HSEsol run on Au2ZnAt4 (I-42m, no. 121), (101)-oriented surface, 11.4 Å film finished: IP = 5.73 eV
r2SCAN+SOC run on MgLaSn (I4/mmm, no. 139), (100)-oriented surface, 4.5 Å film finished: IP = 3.09 eV
LDA run on MgCdSeTe (R3m), (11-20) surface, 11.0 Å film finished: IP = 5.70 eV
PBEsol run on Hg3Zn2Te5 (C2, no. 5), (100)-oriented surface, 20.0 Å film finished: IP = 5.21 eV
LDA run on Sn2GeSi (P-3m1, no. 164), (10-10)-oriented surface, 3.7 Å film, hydrogen-capped finished: IP = 4.48 eV
PBEsol run on RbMnVCl6 (P312), (11-20) surface, 9.5 Å film (remark: doubtful: the cells may differ in a second way, such as a distortion that only some of them made, so their differences needn't come from the stated change) finished: IP = 5.41 eV
PBEsol run on GaSe, 2D slab finished: IP = 5.87 eV
HSE06 run on InGaF6 (R-3, no. 148), (11-20)-oriented surface, 7.8 Å film finished: IP = 11.43 eV
HSE06+D3(BJ) run on CoO2 (R-3m), sheet, 4 layers finished: IP = 9.35 eV
vdW-DF2 run on ZnHfN2 (P3m1), (11-20) surface, 9.7 Å film finished: IP = 4.44 eV
PBEsol run on KAsF6 (C2/m, no. 12), (010)-oriented surface, 11.5 Å film finished: IP = 9.50 eV
SCAN+rVV10 run on SbAlTe3 (P-1), (100) surface, 8.1 Å film finished: IP = 5.47 eV
HSE06+D3(BJ) run on CaThBr6 (Pmma, no. 51), 2D slab, 1 layer (remark: doubtful: a label or description may not fit the structure that was computed) finished: IP = 7.19 eV
r2SCAN run on BiTeS (C2/m, no. 12), (110)-oriented surface, 8.2 Å film finished: IP = 4.23 eV
PBEsol run on Ge4S2SeTe (R3m), (11-20) surface, 9.8 Å film finished: IP = 4.74 eV
HSE06+D3 run on Mg2Al2S3Te2 (P-3m1, no. 164), 2D slab, 2 layers finished: IP = 5.78 eV
PBEsol run on Ge3Si (Pmc2_1, no. 26), (010)-oriented surface, 20.6 Å film, hydrogen-capped finished: IP = 4.17 eV
HSE06 run on In8Te2Se3S3, nitrogen substitutional on selenium (site 3 of 3) in a sheet, 1 in 6 (remark: doubtful) finished: IP = 5.87 eV
PBEsol run on Pb4SnSTe4 (Cm, no. 8), (010)-oriented surface, 4.6 Å film finished: IP = 4.73 eV
HISS run on CaMgS2 (Cmcm, no. 63), (001)-oriented surface, 8.2 Å film finished: IP = 6.14 eV
HSE06 run on tetragonal Na3SbS4 (P-42_1c, no. 114), (001)-oriented surface, 10.8 Å film finished: IP = 6.92 eV
HISS run on Ca3Al2O6 (I4/mmm, no. 139), (101)-oriented surface, 10.8 Å film finished: IP = 6.35 eV
HSE06 run on Be2HgZnSe4 (Cm, no. 8), (010)-oriented surface, 9.7 Å film finished: IP = 6.13 eV
HSE06 run on Zn6S5Te (C2, no. 5), (100)-oriented surface, 11.6 Å film finished: IP = 6.25 eV